DFT results

Within r2SCAN-D4/SMD//B3LYP-D4, the Si–N bond-breaking step in the wet etching of SiCN (modeled by the Si(CH₂SiH₃)(OH)₂-NHSiH₃ cluster) by aqueous HO₂⁻ with retention of the etchant's O–O bond (with 3 extra explicit water molecules and 1 M etchant, via an associative route) (remark: this method missed its lab check; the change with temperature is unreliable; ωB97M-V's Si-N barriers are far below those from measured etch rates) is found to have a log10 k (Eyring, per bond, k in s⁻¹, 80 °C, 1 M etchant) of 4.8.
Within rev-vdW-DF2, an ordered monolayer of the sulfonic acid C8H18O3S (R-SO3H → RSO3* + H*, R = octyl, H* on a surface anion) on ZrO₂(001) (monoclinic, clean surface) (molecules packed at 2.48 per nm², 2 to a cell) (remark: not checked against measurements; the surface may rebuild to a lower form; includes a rearrangement of the surface) is found to have an energy change per molecule on reaction of the gas with the uncoated surface (negative if energy is released) of -3.34 eV and a monolayer formation energy per unit area from the uncoated surface and the gas (negative if favourable) of -8.3 eV/nm².
F_Se point defect in unsupported puckered 2D SnSe was studied in rev-vdW-DF2 (remark: a carrier spreads over the cell; one charge is never the lowest in HSE06 (negative U); its spin or shape changed in this method; such values missed their lab check), where its E(0/+) - E_VBM equals 0.76 eV, its donor ionization energy (0/+) equals 0.25 eV, its (+1/0) charge transition level relative to the vacuum level equals -3.77 eV, its acceptor ionization energy (−/0) equals 0.75 eV, its E_CBM - E(−/0) equals 0.26 eV and its (0/-1) charge transition level relative to the vacuum level equals -3.78 eV.
Within PBE0-D3(BJ)//ωB97X-D3(BJ), the gas-phase dissociative ionization e⁻ + Pt(OH)(acac) → Pt(OH)⁺ + acac + 2 e⁻ (acac: acetylacetonato) (remark: not checked against measurements) is found to have a 0 K thermochemical threshold energy of 12.61 eV.
Within DD-RSH-CAM, interstitial Cu in Mg3CdTe4 in P-43m (an ordered alloy) is found to have a nearest-neighbor Cu-Te distance (charge state +1) of 2.73 Å and a nearest-neighbor Cu-Cd distance (charge state -1) of 2.54 Å.
I on Te's site in zinc-blende CdTe in F-43m (in its lowest form at each charge) was studied in DD-r2SCAN (remark: not checked against measurements), where its V_rel (q = +1, EF = VBM) equals 14.2 Å3, its relaxation volume of the defect with charge +1, electron chemical potential at the CBM equals 27.6 Å3, its slope of defect formation energy vs. (001) biaxial tensile strain, charge state +1, Fermi level at VBM equals -24 meV/% and its ∂E_form/∂ε for [110] uniaxial loading with free lateral relaxation, tensile strain positive, charge +1, Fermi energy at the VBM equals -12 meV/%.
Within rev-vdW-DF2//r2SCAN+rVV10, the reaction GaCl3(g) → GaCl2* + Cl* (dissociative adsorption; GaCl2 goes to the P atom and Cl to the Ga atom) at two bonded surface atoms (bare Ga and bare P) on clean GaP(110) (1.25 nm² cell) (remark: not checked against measurements) is found to have a ΔE_ads of the pre-reaction complex (negative when bound) of -2.26 eV and an energy change on forming the product from the separated reactants of -1.70 eV.
the O₂ adsorbate on ruthenium (101̄5) with ethylbenzene preadsorbed at an areal density of 1.8 nm⁻² (1.69 nm² cell, PhEt: ethylbenzene) was studied in rev-vdW-DF2 (remark: an adsorbed state may be short-lived; only a state on top of the layer, and a chemisorbed one may have been missed; it may split as it lands), where its sum of net atomic Bader charges over the adsorbate equals -0.26 e, its work-function difference between the surface with and without the adsorbate equals 0.41 eV and its highest harmonic wavenumber of the adsorbate equals 1319 cm⁻¹.
a freestanding (110)-oriented rutile TiO₂ (P42/mnm) film 6 cation layers thick (p(2×1), clean surfaces, 2 Al on Ti sites plus 1 O vacancy per 38 Å², dopants one cation layer below the surface) was studied in one-shot HSE06 on r2SCAN+rVV10 orbitals and geometries (remark: not checked against measurements; the k-mesh can miss a band edge), where its ionisation energy at the face closer to the dopants equals 8.70 eV and its IP (far surface) equals 8.18 eV.
Within rev-vdW-DF2, Bi_4 cluster on the clean MgO(100) surface (not reacted with the substrate) (remark: the same calculation in r2SCAN+rVV10 missed its lab check) is found to have a heaped or upright minus flat-lying energy difference of -1.54 eV.
hexagonal ZnO (P63mc) in which Nb substitutes for 1.39% of the Zn (dopant concentration 5.9×10²⁰ cm⁻³) (periodic charge-neutral dopants, lattice of the undoped crystal from r2SCAN, site point group m, no spin-orbit coupling) was studied in TASK on r2SCAN geometries (remark: not checked against measurements; another form is close in energy, and other methods may prefer it), where its rigid-band Fermi level above the CBM of the pristine host at the same electron density equals 1.139 eV and its rigid-band density of states at the Fermi level of the undoped host at the same electron concentration equals 2e+21 per eV per cm³.
Within r2SCAN+rVV10, the etch step (*N)2(*NH)Si(CH3) + H2O(g) → (*N)2(*NH)Si(OH) + CH4(g) (H2O replacing CH3) on β-Si₃N₄(0001) with a mixed termination of 6.0 NH₂ nm⁻² and 6.0 NH nm⁻² (1.50 nm² surface cell) is found to have a slab HOMO energy vs. vacuum before the reaction step of -4.31 eV, a slab conduction band minimum (CBM) including surface states, relative to vacuum, before reaction of -0.57 eV, a highest occupied eigenvalue of the reacted slab, referenced to the vacuum level, with no gas-phase products present of -4.49 eV and a lowest unoccupied energy level of the slab relative to vacuum after the reaction step and removal of any gaseous product of -0.58 eV.
A native boron interstitial in cubic boron nitride (spin magnetic moments of 0 and 1 μB in charge states +1 and 0, respectively, metastable in charge state 0) was studied in HISS, where its ΔQ in the one-dimensional configuration coordinate diagram (+1/0) equals 0.85 amu^½ Å and its peak atomic displacement for the +1/0 charge-state pair equals 0.19 Å.
Within LAK on r2SCAN geometries, an In atom (neighbours O at 2.11, 2.13, 2.15, 2.15 and 2.19 Å; H at 1.95 Å; nearest metal In at 2.98 Å; 1.95 Å from the defect) at an O vacancy holding two H (charge +2; as one H on metal and a hydroxyl; the missing O was bonded to 4 In; nearest metals In at 2.1 Å, In at 2.3 Å, In at 2.5 Å, In at 2.6 Å and Ga at 3.3 Å) in amorphous multicomponent oxide with In, Ga and Zn cations in a mole ratio of 4:1:1 (remark: such values missed their lab check, which had only other elements; a learned potential made the glass; the sign means little, as η is near 1) is found to have a quadrupole coupling constant C_Q of ¹¹⁵In of -102 MHz and a quadrupolar asymmetry parameter ηQ of 0.99.
A beryllium atom occupying a gallium lattice site in monoclinic gallium oxide (gallium site having 4 oxygen neighbours, mean distance 1.84 Å, excess of spin-up over spin-down worth 1 μB at charge 0 and 0 μB at charge -1) was studied in HISS (remark: such values missed their lab check), where its vertical emission energy for radiative electron capture at charge state 0 equals 1.72 eV and its E_abs for electron photoemission to the conduction band from q = -1 (vertical) equals 5.23 eV.
Within r2SCAN+rVV10, Mn diffusion along the coincidence interface of Cu(111) with two sheets of 2H-MoS2 (matched at 19:12 surface cells, rotated by 6.6°, MoS2 strained by -0.2% and -0.2%) (remark: the same calculation in r2SCAN missed its lab check; an idealized interface) is found to have a relative energy of substitutional Mn, referenced to the most stable Mn state there of 0.00 eV, a relative energy of the substitutional Mn–vacancy pair on Cu sites, referenced to the most stable Mn state there of 0.40 eV and a relative energy of the Mn interstitial or interstitialcy, referenced to the most stable Mn state there of 1.58 eV.
Within RPBE at r2SCAN's lattice, a substitutional nitrogen impurity adjacent to a lattice vacancy in carbon (C) in Fd3̄m (charge +1, C3v symmetry, atom: the defect's N, with 3 C as neighbours) is found to have an Einstein wavenumber ν̃_E in the stiffest direction with the remaining atoms held fixed of 899 cm⁻¹.
Within r2SCAN+rVV10 on rescaled rev-vdW-DF2 geometries, H in place of one Rh atom 3.7 Å below the Rh(100) surface (H sits at the side of the vacancy, whose formation is included) (remark: the same calculation in rev-vdW-DF2 missed its lab check on pure metals) is found to have a substitution energy of H for Rh, H from gaseous ½ H₂, Rh returned to solid Rh of 1.83 eV.
Within DD-PBE0, Cl_i in low-density a-InGaZnO₄ (ρ = 4.75 g/cm³) (at a site where it rests at charge -1 as a chloride ion, with Cl bonded to Zn at 2.25 Å, Fermi level at the conduction band minimum, against ½Cl2) (remark: a learned potential made the glass; not checked against measurements; one site in one model) is found to have a formation energy in charge state -1 of -2.50 eV.
Randomly located oxygen interstitial defects (O_i) in dicobalt silicide (Co₂Si) in Pnma (defect-to-lattice-site ratio 6.2:100, initial spin moments aligned parallel) was studied in DFT-PBEsol, where its shortest O–O distance equals 3.59 Å, its minimum interatomic distance r_min for O-Si pairs equals 1.77 Å, its minimum interatomic distance r_min for O-Co pairs equals 1.95 Å, its shortest Si–Si distance equals 2.76 Å, its minimum interatomic distance r_min for Si-Co pairs equals 2.16 Å and its shortest Co–Co distance equals 2.33 Å.
Within DFT-PBEsol, the band of the Mo-O stretch of O bonded to Mo (one mode per cell) at the reacting site before the step O-MoOCl3* + H → O-MoOCl2* + HCl (earlier: MoOCl4 binds at O-H and loses Cl as HCl) on alpha-cristobalite SiO₂ (101) surface carrying 4.9 × 10¹⁴ single silanols/cm² (cell area 1.6 nm²) (remark: such values missed their lab check in r2SCAN+rVV10) is found to have an ω_harm of 1038 cm⁻¹.
An O atom (bonded to 3 Ga; 3.12 Å from the defect) at interstitial H (charge -1; as H on metal; nearest metals Ga at 1.6 Å, Ga at 2.2 Å, Ga at 2.6 Å, In at 2.8 Å and Ga at 3.1 Å) in amorphous oxide of In and Ga in the atomic ratio 1:2 was studied in LAK on r2SCAN geometries (remark: such values missed their lab check; a learned potential made the glass; usually not the lowest form at this charge), where its C_Q (e²qQ/h) of ¹⁷O equals 5.04 MHz.
the reaction MoCp(CO)2(NO)* → Mo(cyclo[CCHCHCHCH])(CO)2(NO)* + H* on Mo(111) was studied in r2SCAN+rVV10//rev-vdW-DF2 (remark: the same calculation in rev-vdW-DF2 missed its lab check; an adsorbate's ring lies on the surface, and has nearly left its metal; the barrier may be too low, as DFT didn't follow the whole path; it probably has a faster way to split), where its barrier height from the adsorbed reactant to the transition state equals 1.12 eV.
Within DD-r2SCAN, In on Ga's site next to a vacancy of N in wurtzite GaN in P63mc (in its lowest form at each charge) (remark: not checked against measurements) is found to have a min eig(Pij), elastic dipole tensor, q = +2, EF − E_VBM = 0 (positive for expansion) of 9.6 eV, a middle eigenvalue of the elastic dipole tensor, charge state +2, EF at the valence band maximum (positive for lattice expansion) of 13.9 eV and a most positive principal value of the elastic dipole tensor for charge state +2, Fermi level pinned at the VBM (positive for an expansive defect) of 17.0 eV.
Within B3LYP-D4/C-PCM, the first intermediate in the aqueous cleavage of the Si-N bond of SiF3-N(SiH3)2 (a cluster model of silicon nitride) by F⁻ (4 further explicit waters, etchant at 1 mol/L, associative path; at this point: adduct) is found to have a r(Si–N_leaving) of 1.733 Å.
Within DFT-r2SCAN, an H-occupied O vacancy in amorphous In-Y oxide with In:Y = 5:1 (charge +1, with H bonded to In at 1.93 Å, In at 2.16 Å, In at 2.29 Å, In at 2.42 Å, and 2.49 Å from the nearest O) (remark: a learned potential made the glass; this method's wavenumbers just missed their lab check) is found to have a highest harmonic wavenumber of H of 1287 cm⁻¹ and a Bader charge of H of -0.52 e.
(001) cleavage through a layer of substitutional P on Si sites in molybdenum disilicide (MoSi₂) in I4/mmm (C11b-type structure, P coverage 2.44 nm⁻² (1 per 4 in-plane primitive cells), neutral supercell, cut across a 1.33 Å interplanar gap, both faces Si-terminated) was studied in DFT-r2SCAN, where its traction at a rigid opening displacement of 2.2 Å equals 4.22 GPa.
Within RPBE//r2SCAN+rVV10, the etch step (*Si)3CH + O(g) → (*Si)3C• + OH(g) (O• taking H) on 4H-SiC(0001̄) fully terminated with H, one per surface C atom (0.98 nm² surface cell) (remark: not checked against measurements; its electronic state is in doubt; on the hexagonally stacked one of this polytype's two terraces) is found to have a ΔE_rxn (separated reactants → adsorbed products, before desorption) of -0.69 eV and an energy of the desorbed gaseous product relative to its adsorbed state of 0.32 eV.
the SiH₄ + I → SiH₃ + HI reaction with all species adsorbed on Si/Ti-terminated Ti₅Si₃(0001) was studied in RPBE//rev-vdW-DF2 (remark: the program warned about an electronic state; a much lower path may exist; the path's real top is probably higher; only an estimate, as no saddle converged), where its activation energy Ea (reference: reactants adsorbed separately) equals 3.15 eV.
the second intermediate in the aqueous cleavage of the Si-O bond of SiF3-OAl(OH)2(H2O) (a cluster model of a silicate of Al) by water (3 further explicit waters, in pure water, associative path; at this point: adduct) was studied in ωB97M-V/SMD//B3LYP-D4, where its Si-O Wiberg bond order (bond to the leaving group) equals 0.47, its charge of the central Si in Knizia's intrinsic atomic orbital scheme equals 2.03 e and its IAO charge q(O) of the leaving atom equals -0.88 e.
the gas-phase protolysis NbCl5 + PH3 → Nb(PH2)Cl4 + HCl was studied in PW6B95-D3(BJ)//ωB97X-D3(BJ) (remark: the same calculation in ωB97M-V missed its lab check on transition metals' reaction enthalpies), where its ΔH_rxn at 298 K equals 63.3 kJ/mol.
interstitial Sn in amorphous La₂O₃ (charge state +4, EF at midgap, averaged over the lowest-energy site of each cell) was studied in r2SCAN+rVV10 on r2SCAN geometries (remark: not checked against measurements; a learned potential made the glass; the glass settled further in some cells), where its solution energy with respect to elemental bulk Sn equals 0.04 eV and its solution energy with a gas-phase Sn atom as reference equals -3.35 eV.